Computed values

At the SevenNet-0 (machine-learned potential) level, CdMgZn4Se6 (#156) shows a volume of 25 Å³ per atom. According to MS2, neutral indium on the scandium site (In_{Sc}) in ScAl2InO6 (#146) (40 atoms per supercell, pure elements as reference) (remark: doubtful: it includes the strain energy of another functional's geometry) has an energy of formation of 5.0 eV. According to GGA-PBEsol, TaNbP2 (#8) has a density of states within about 0.4 eV of the Fermi energy of 0.208 states/eV per atom. According to GGA-PBE, a (100) film of WGeSi (about 8 Å thick, with V for the outermost Ge) has a density of states within about 0.2 eV of the Fermi energy of 0.679 states/eV per atom, a spin polarization near EF of 21.78 % and a largest local magnetic moment (spin contribution) of 0.991 μ_B. According to GGA-PBE, the (11-20) surface of GaAlNAs (P3m1) (5.3 Å film) has a calculated Eg^dir of 0.879 eV. According to PBE0@PBE, the (0001) surface of β-Ge3N4 (P63/m) (6.1 Å film) has a calculated band gap of 3.2 eV. According to GGA-PBEsol, Pt3In2 (0001) (#194) (slab thickness = 6.9 Å) (remark: doubtful) has a density of states within about 0.2 eV of the Fermi energy of 0.429 states/eV per atom. At the LDA level, Y4CaCdSe8 (#216) shows a directionally averaged hole effective mass (harmonic mean) of 0.469 m_e. At the MACE-MPA-0+D3(BJ) (machine-learned potential) level, Y2TaNbO8 (C222) shows a volume of 15 Å³ per atom. According to LDA, MgZnO2 (010) (#26) (slab thickness = 16.8 Å) (remark: doubtful: it includes the strain energy of another functional's geometry) has a γ_surf of 1.6 J m⁻². According to GGA-PBE, Ba2ZrRuO6 (#225) (remark: doubtful: it includes the strain energy of another functional's geometry) has an enthalpy of formation of -2.5 eV/atom. According to rigid-ion Morse (force field), SnSiO4 (#14) has a volume of 10 Å³ per atom. According to GGA-PBE, tetragonal WO3 (100) (#130) (slab thickness = 13.4 Å) has an ionization potential of 8.6 eV. According to EAM (force field), W2Mo (10-10) (#164) (slab thickness = 3.9 Å) has a γ_surf of 3.0 J m⁻². According to vdW-DF-cx, the (010) surface of Na2SeO4 (Fddd) (7.8 Å film) has an ionization potential of 6.7 eV. At the PBE+D3(BJ) level, a neutral Se vacancy in Zr2SeTe3 (P3m1) (24-atom cell, from the pure elements) shows an energy of formation of 3.7 eV. At the WC level, RbKSn2O3 (#166) shows an electron effective mass of 0.27 m_e. At the revPBE level, BiCuSeO (100) (#129) (slab thickness = 7.9 Å) (remark: doubtful: it includes the strain energy of another functional's geometry) shows a γ_surf of 0.2 J m⁻². According to Stillinger-Weber (force field), Zn5S2Se2Te (#160) has a min. optical phonon freq. at Γ (imag. as negative) of 42.89 cm⁻¹. According to r²SCAN, the (010) surface of PtPd5Si3 (Amm2) (22.2 Å film) has a mean nearest-neighbor separation of 2.427 Å, a separation of the film's two opposite outermost atomic planes of 20.68 Å and a minimum nearest-neighbour distance of 2.336 Å. At the HSE06@PBE level, an ultrathin sheet of In4Ga2Se5S (remark: doubtful) shows a conduction band minimum below the vacuum level of 3.8 eV. At the r²SCAN level, Ir3TeSe5 (#8) shows a calculated band gap of 0.0 eV. According to r²SCAN, a substitutional molybdenum impurity at the niobium site (Mo_{Nb}) in D0a NbNi3 (1 out of 8) (remark: doubtful: it includes the strain energy of another functional's geometry) has a substitutional energy of 0.9 eV. At the GGA-PBEsol level, an ultrathin sheet of NiO2 (-1.5% in-plane biaxial strain) shows an ionization potential of 8.2 eV.